Calculated properties

formula & space group & case & theory & remark & result \\
\hline
scandium bismuth iron oxide (ScBi$_{2}$FeO$_{6}$) & R3 & - & DFT-PBEsol & not the ground state & C33 136.3 GPa; C44 39.89 GPa; largest single-site spin moment (m$_{max}$) 3.682 μ_B; Poisson's ratio from the Hill-averaged bulk and shear moduli 0.327; aggregate compressional wave velocity V$_{P}$ 4.608 km s⁻¹; transverse sound velocity v$_{t}$ of the polycrystalline aggregate 2.335 km s⁻¹ \\
Ag3Pd3Sn2 & Pm & - & MACE-MPA-0 (machine-learned potential) & doubtful: it relaxed to a cell whose proportions differ from the given one's by over 8% & formation enthalpy -0.3 eV/atom \\
iron cobalt boride (FeCoB$_{2}$) & P2$_{1}$/m & +3% uniaxial strain along [100], other dimensions held & PET-OMat-S (machine-learned potential) & - & E(ε) − E(0) 9.659 meV/atom; σ$_{uniaxial}$ (tensile > 0) 12.62 GPa \\
GeSiO$_{4}$ & Cmmm & - & HSE06@PBE & - & theoretical bandgap 5.0 eV \\